{"compound": "Eu2Zn2As3", "space_group": "C2/m", "method": "r²SCAN", "nearest-neighbour bond length d(Zn–As) [angstrom]": 2.51, "closest As–As contact distance [angstrom]": 2.58, "nearest-neighbour bond length d(Eu–As) [angstrom]": 3.03}
{"compound": "Ra2In2O5", "space_group": "Ima2", "method": "r²SCAN shifted to the HSE06 gap", "index of refraction for a-polarized light (589 nm)": 2.21, "refractive index along the b axis at 589 nm": 2.12, "refractive index at 589 nm for light polarized along c": 2.11}
{"compound": "HfRhCuZn", "space_group": "I-4m2", "method": "r²SCAN", "EFG Vzz (Hf) [×10²¹ V/m²]": 1.38, "EFG asymmetry (Hf)": 0.00, "abs(CQ) for Hf [MHz]": 113, "highest ν_NQR(Hf) [MHz]": 24.2, "EFG Vzz (Rh) [×10²¹ V/m²]": -7.32, "EFG asymmetry (Rh)": 0.00}
{"compound": "Sr2ScNi3As4", "space_group": "P-4m2", "method": "r²SCAN", "ρλ along the worst axis [×10⁻¹⁶ Ω m²]": 137}